Computed values

Compound  Space group  Case  Functional  Surface energy [J/m2]
Fe2Ni5  C2/c  (110) surface plane, 8.0 Å thick  PBEsol  2.65